Calculations on chemisorbed O on 1 ML Ag/Au(111) strained by +2% with the mean of r²SCAN and BEEF-vdW yield an energy of adsorption of oxygen at 1/4 ML surface coverage of -0.54 eV, a work function at 1/4 ML relative to the clean surface of 1.11 eV and an energy change on swapping the surface and subsurface layers under oxygen of 0.001 eV per atom. Calculations on chemisorbed O on 1 ML Re/Os(0001) strained by +2% with the mean of r²SCAN and BEEF-vdW yield an energy of adsorption of oxygen at 1/4 ML surface coverage of -3.62 eV, an incremental adsorption energy of O from 1/4 to 1/2 ML coverage of -3.45 eV, an incremental adsorption energy of O from 1/2 to 1 ML coverage of -3.13 eV, a work function at 1/4 ML relative to the clean surface of -0.05 eV, an O–surface stretching frequency at 1/4 ML of 529 cm-1 and an energy change on swapping the surface and subsurface layers under oxygen of 0.26 eV per atom. With the mean of r²SCAN and BEEF-vdW, we obtain for O/Pt(111) at -1% strain an energy of adsorption of oxygen at 1/4 ML surface coverage of -0.96 eV, an incremental adsorption energy of O from 1/4 to 1/2 ML coverage of -0.38 eV, an incremental adsorption energy of O from 1/2 to 1 ML coverage of 0.8 eV, a work function at 1/4 ML relative to the clean surface of 0.11 eV, an O–surface stretching frequency at 1/4 ML of 466 cm-1 and an energy change on swapping the surface and subsurface layers under oxygen of 0.00 eV per atom. With HSE06 (our DFT code, free layers: 4, k points: 12, layers: 6), we obtain for O/Pd(111) at +10% strain an energy of adsorption of oxygen at 1/4 ML surface coverage of -1.31 eV and a work function at 1/4 ML relative to the clean surface of 0.41 eV. Calculations on O/Al(111) at -4.5% strain with the mean of r²SCAN and BEEF-vdW yield an energy of adsorption of oxygen at 1/4 ML surface coverage of -4.37 eV, an incremental adsorption energy of O from 1/4 to 1/2 ML coverage of -4.37 eV, an incremental adsorption energy of O from 1/2 to 1 ML coverage of -4.63 eV, a work function at 1/4 ML relative to the clean surface of 0.04 eV, an O–surface stretching frequency at 1/4 ML of 428 cm-1 and an energy change on swapping the surface and subsurface layers under oxygen of 0.00 eV per atom. Calculations on O* on the Pd(111)-supported Ir monolayer with r²SCAN (VASP, free layers: 2, k points: 12, layers: 4, spin orbit: False) yield an energy of adsorption of oxygen at 1/4 ML surface coverage of -2.42 eV and an O–surface stretching frequency at 1/4 ML of 468 cm-1. Calculations on O adsorbed on monolayer Ir on Ru/Os(0001) with the mean of r²SCAN and BEEF-vdW yield an energy of adsorption of oxygen at 1/4 ML surface coverage of -1.53 eV, an incremental adsorption energy of O from 1/4 to 1/2 ML coverage of -1.03 eV, an incremental adsorption energy of O from 1/2 to 1 ML coverage of -0.08 eV and an energy change on swapping the surface and subsurface layers under oxygen of -0.18 eV per atom. With HSE06 (our DFT code), we obtain for O adsorbed on a Co/Ni/Co(0001) sandwich structure strained by +1% an energy of adsorption of oxygen at 1/4 ML surface coverage of -2.42 eV and a work function at 1/4 ML relative to the clean surface of 0.67 eV.